DFT results

amorphous HfO2 with 6.7 OH per 100 Å² of surface, full inhibitor layer of 3-hexyne (bound by hexyne + H* → C6H11*), 1.19 nm² cell, 2.5 molecules per nm²
functional: r2SCAN+rVV10
remark: one patch of a glass that a learned potential made; this layer may not form
diameter of the widest opening once the most weakly held molecule is removed: 4.6 Å
fraction of the surface covered by the molecules' van der Waals spheres: 0.83
diameter of the widest opening: 2.2 Å
mean height of the molecules' top atoms above the surface: 3.7 Å

gaseous tricarbonyl(methylcyclopentadienyl)manganese (Mn(MeCp)(CO)3), O atom (bonded to C; one of 3 alike), isolated molecule
functional: r2SCAN on r2SCAN+rVV10 geometries
Bader charge of O (ground state): -1.17 e
Bader charge of O (with the core hole, counting its charge): -0.68 e

melt-quenched amorphous InGaZnO4 (quench rate 270 K/ps), Zn atom (bonded to 4 O; 3.35 Å from the defect) at interstitial H (charge -1; as a hydroxyl; nearest metals Zn at 2.5 Å, Ga at 2.6 Å, Zn at 2.6 Å, Ga at 2.8 Å and In at 2.8 Å)
functional: HSE06 on r2SCAN geometries
remark: such values missed their lab check; a learned potential made the glass; it may ionize in a larger cell; metals trap two of the electrons, and in HSE06 such forms are almost never as stable as charge +1
quadrupole coupling C_Q of ⁶⁷Zn: 19.5 MHz

wurtzite Al0.67Sc0.33N(0001) capacitor with short-circuited Al(111) electrodes, 8 cation planes thick, ordered alloy with zigzag chains of the rarer cation, fcc Al strained to fit the film, abrupt single-domain model, with 1 N removed and 1 O added for each outermost cation at its top interface
functional: PBEsol on r2SCAN+rVV10 geometries
remark: not checked against measurements; an electrode reconstructed; carriers spilled into the film in r2SCAN+rVV10, so barriers and fields reflect a pinned band edge, not the interface
difference between the polarities in the two interfaces' mean electron barrier (polarized up minus down): -0.61 eV

hexagonal molybdenum monophosphide [P-6m2, #187], substrate-free layer, 3.02 nm thick, parallel to the (0001) plane, 19 atomic layers, both faces Mo-terminated
functional: PBEsol on rescaled r2SCAN geometries
density of states at the Fermi level: 0.546 states/(eV atom)

amorphous In-Ga-Zn oxide (In:Ga:Zn = 1:3:6), Ga atom (bonded to 4 O; 3.89 Å from the defect) at interstitial H (charge -1; as H on metal; nearest metals Zn at 1.6 Å, Zn at 1.7 Å, Ga at 2.3 Å, Zn at 2.9 Å and Zn at 3.0 Å)
functional: r²SCAN
remark: such values missed their lab check; a learned potential made the glass; usually not the lowest form at this charge; the sign means little, as η is near 1
quadrupole coupling C_Q of ⁷¹Ga: -22.1 MHz
field-gradient asymmetry η: 0.92

the gas-phase ion-pair formation e⁻ + GaBr3(py) → GaBr2(py)⁺ + Br⁻ + e⁻, py: pyridine
functional: PBE0-D3(BJ)//ωB97X-D3(BJ)
remark: not checked against measurements
thermochemical threshold energy at 0 K: 6.51 eV

clean (0001) surface of ruthenium, band of the C-H stretch of CH3 bonded to three Ru (one mode per cell) at the reacting site before the step Me* + H* → CH4 (earlier: CH4 dissociates at a bond to H), 1.0 nm² cell
functional: r2SCAN+rVV10
remark: not checked against measurements
infrared intensity (per cell, field normal to the surface): 0.1 km/mol